Calculated properties

Task: estimate the DFT (r2SCAN) result for an O vacancy with added 2 F near the interface of Al2O3 on Al0.25Ga0.75N(0001) (1.1 Å into the amorphous Al2O3 from interface 2, the N face, (000-1), of Al0.25Ga0.75N against Al2O3) (remark: one site in one model; the defect moves or rebonds away from this site; not checked against measurements).
Answer: binding energy (positive if bound) relative to 2 separate atoms of interstitial F 5.2 Å into the amorphous Al2O3 (Fermi level at mid-gap of Al0.25Ga0.75N) 2.82 eV and binding energy (positive if bound) relative to 2 separate atoms of interstitial F 5.2 Å into the amorphous Al2O3 (Fermi level at the CBM of Al0.25Ga0.75N) -0.07 eV

Task: estimate the hybrid DFT (HSE06) result for an O vacancy with added 2 F near the interface of Al2O3 on GaN(0001) (0.8 Å into the amorphous Al2O3 from interface 1, the Ga face, (0001), of GaN against Al2O3) (remark: one site in one model; a lower structure may be missing; not checked against measurements).
Answer: binding energy (positive if bound) relative to 2 separate atoms of interstitial F 5.2 Å into the amorphous Al2O3 (Fermi level at the VBM of GaN) 2.02 eV and binding energy (positive if bound) relative to 2 separate atoms of interstitial F 5.2 Å into the amorphous Al2O3 (Fermi level at mid-gap of GaN) 2.02 eV